monoclinic Mg<sub>3</sub>Sc<sub>6</sub>Hf<sub>2</sub>Te<sub>16</sub> [C2/m, No. 12] by r2SCAN+rVV10 -> heat of formation -1.2 eV per atom
PrNiSb [F-43m] by r2SCAN+rVV10 (remark: 4f levels left out) -> theoretical band gap 0.5 eV